DFT results

| Crystal | Space group | Functional | min. optical phonon freq. at Γ (imag. as negative) [cm⁻¹] | Phonon-limited basal-plane resistivity at room temperature [uOhm cm] | Phonon-induced electrical resistivity in the c direction at room temperature [uOhm cm] | EPC constant λ | Mean free path of electrons at room temperature [nm] |
|---|---|---|---|---|---|---|---|
| strontium aluminum silicide SrAlSi2 | P-3m1 | DFT-PBEsol | 76.14 | 35.91 | 121.2 | 0.321 | 8.286 |